r²SCAN+U predicts that triclinic FeNi$_{2}$GeO$_{6}$ (space group No. 1) has a mean spins with what they induce (Fe) of 5 μB.